Calculated properties

Formula & Symmetry & System & Functional & Surface energy [J m⁻²] \\
\hline
ordered MgTe0.25S0.75 & Pm-3m, #221 & (100)-oriented surface & r2SCAN & 0.23 \\
CuHg2BSe4 & I-4, #82 & (110)-oriented surface & r2SCAN & 0.28 \\
Hf4NiAs & I422, #97 & (310)-oriented surface, no spin & r2SCAN & 2.07 \\
Y2Ti3O9 & Pnma, #62 & (110)-oriented surface & r2SCAN & 1.30 \\
InSn2Br5 & I4/mcm & (100) surface & r2SCAN+rVV10 & 0.25 \\
Fe3InGe2 & P6/mmm, #191 & (20-21)-oriented surface & r2SCAN & 1.33 \\
Ta5Ga3 & I4/mcm & (301) surface & r2SCAN & 2.54 \\
Ni3RhSi4 & P2_1/m, #11 & (110)-oriented surface, no spin & r2SCAN & 1.91 \\